According to r²SCAN, ZrAuGa (C2/m) has an enthalpy of formation of -0.6 eV atom⁻¹.

According to WC, LiAlC (F-43m) has an electron effective mass of 0.27 mₑ.